{"compound": "the reaction cyclo[C(CH(CH3)2)CH2CH2CH(CH3)CHCH]* → cyclo[C(CH(CH3)2)CH2CH2C(CH3)CHCH]* + H* on Ru(10-15)", "method": "harmonic transition-state theory on RPBE//rev-vdW-DF2", "lg(k_fwd/s⁻¹) at 200 °C": 11.2, "lg(k_fwd/s⁻¹) at 300 °C": 11.6, "lg(k_fwd/s⁻¹) at 400 °C": 11.9, "log10 of the reverse rate constant in s⁻¹ at 300 °C, per site at unit coverages": 7.9}